First-principles data

NaMoO$_2$(11$\bar{2}$0) (R$\bar{3}$m) (4.2 Å thick film) was studied in r2SCAN meta-GGA, where its surface energy equals 1.4 J/m².

Within DFT-LDA, Au$_3$AgIn(11$\bar{2}$0) (P3m1) (4.6 Å thick film) (remark: doubtful: it includes the strain energy of another functional's geometry) is found to have a surface energy of 1.1 J/m².

Within PET-OMAD-S (machine-learned potential), PdSn$_4$(0 0 1) (Ccce) (9.6 Å thick film) is found to have a surface energy of 0.8 J/m².

ZnCl$_2$(1 0 0) (Pna2$_1$) (12.8 Å thick film) was studied in DFT (PBE) (remark: doubtful: it includes the strain energy of another functional's geometry), where its surface energy equals 0.2 J/m².